Simulation summary

Within GFN1-xTB (tight binding), InAl4P4Sb (space group Imm2) is found to have a volume of 23 Å³ per atom. Within MACE-MPA-0 (machine-learned potential), La2Ni4P3 (space group I-4m2) is found to have a bulk modulus of 121 GPa. Within HSE06+D3(BJ), HfZr2S4Se2 (space group P-3m1) is found to have an onset of strong absorption (10 per μm) of 2.184 eV, a reflectance at 589 nm of 35.93 %, a refractive index at 589 nm of 3.975, an extinction coefficient at 589 nm of 0.256, a refractive index at 193 nm of 2.476 and an extinction coefficient at 193 nm of 1.801. Within DFT-LDA, TaCa$_{2}$O$_{4}$ (space group #139) (cell parameters taken from Sr$_{2}$TaO$_{4}$) is found to have a density of states within about 0.2 eV of the Fermi level of 0.389 states/eV per atom. Ti5Rh (space group C2/m) (+2.25% shear strain between [001] and [010]) was studied in r2SCAN meta-GGA, where its density of states within about 0.2 eV of the Fermi level equals 1.330 states/eV per atom, its energy relative to the unstrained cell equals 1.684 meV/atom and its shear stress equals 1.494 GPa. Within MACE-MPA-0 (machine-learned potential), Ti$_{2}$PdCu (space group #6) is found to have an energy of formation of -0.3 eV per atom. PbH$_{3}$F (space group #62) was studied in rVV10, where its volume equals 15 Å³ per atom. Within DFT (PBEsol), CsYS2 (space group R-3m) is found to have a volume of 28 Å³ per atom. Within r2SCAN meta-GGA, Mo$_{2}$V$_{4}$Zr$_{2}$Si$_{3}$Ge (space group #5) is found to have a mean distance from the V site to its 15 nearest neighbours of 2.966 Å. Ni$_{2}$Pd$_{3}$Fe (space group #65) was studied in DFT-LDA, where its density of states within about 0.2 eV of the Fermi level equals 0.996 states/eV per atom, its spin polarisation near the Fermi level equals -66.43 % and its largest spin moment on one atom equals 3.157 μB. Within DFT-LDA, Sc$_{2}$SeTe$_{2}$ (space group #166) is found to have an energy of formation of -1.4 eV per atom. NiPt$_{2}$Rh$_{3}$ (space group #156) was studied in SevenNet-l3i5 (machine-learned potential) (remark: not the ground state), where its volume equals 14 Å³ per atom. SrPdBi2O6 (space group R3) was studied in DFT-LDA, where its hole mass (harmonic mean over directions) equals 1.988 m_e. Al$_{3}$RhMg$_{2}$ (space group #166) (at 15 GPa) was studied in PET-MAD-S 1.6 (machine-learned potential), where its volume equals 15 Å³ per atom. Within PET-OMAD-S (machine-learned potential), Al$_{2}$Cd$_{2}$SiGeO$_{8}$F$_{2}$ (space group #5) is found to have a volume of 11 Å³ per atom. Within MACE-MPA-0+D3(BJ) (machine-learned potential), CsGdO2 (space group P63/mmc) (+4.5% biaxial strain in the (0001) plane) is found to have a volume of 20 Å³ per atom.